## ordered Mg0.2Zn0.8S0.6Se0.4 [No. 119], in the CdZn4S3Se2 lattice
DD-r2SCANH results
theoretical direct gap Eg,dir: 3.575 eV

## C18H10S4 [P-1], at 4 GPa
r2SCAN+rVV10 results
theoretical direct gap Eg,dir: 0.814 eV

## ordered Hf0.75Ti0.25Se2 [No. 166]
r2SCAN+D3(BJ) results
volume per atom: 24.9 Å3/atom

## Be2Cd3S4Te [No. 160]
PET-OMat-S (machine-learned potential) results
minimum optical phonon frequency ω_min at the Γ point (imaginary modes negative): 31.58 1/cm

## C10H10Cl2CdN6O2 [P-1], at 3 GPa
PET-OMat-S+D3(BJ) (machine-learned potential) results
volume per atom: 9.5 Å3/atom

## K2InBiCl6 [No. 146]
r²SCAN results
volume per atom: 33.9 Å3/atom

## NpSeO5, sheet
r²SCAN results
valence band maximum below the vacuum level: 6.75 eV

## TaGe [P63/mmc]
PBEsol results
remark: doubtful
average Fermi velocity: 3.752 10⁵ m/s

## In4NAs3 [P3m1], +2% uniaxial strain along [0001]
r²SCAN results
cell length a: 4.105 Å
lattice constant c: 13.85 Å
calculated density: 5.733 g/cm3
average nearest-neighbor distance ⟨dNN⟩: 2.467 Å
distance from nitrogen to the closest atom in its first coordination shell: 2.177 Å
longest center-to-vertex distance in the N coordination polyhedron: 2.428 Å

## Ti2NiAl3 [No. 166]
PBEsol results
incompressibility: 137 GPa

## MgMoF6 [No. 225]
TASK results
density of states N(E) averaged over approximately EF ± 0.2 eV: 0.898 states/eV per atom
spin polarization ratio near the Fermi energy: 100 %
highest spin moment of any atom: 1.872 μB

## Sc2CrPd9 [P4/mmm]
WC results
remark: doubtful: it includes the strain energy of another functional's geometry
heat of formation: -0.60 eV atom⁻¹